Computed values

C18H8N4O2 [C2/m], at 6 GPa; r2SCAN+D3(BJ); theoretical minimum direct energy gap 1.460 eV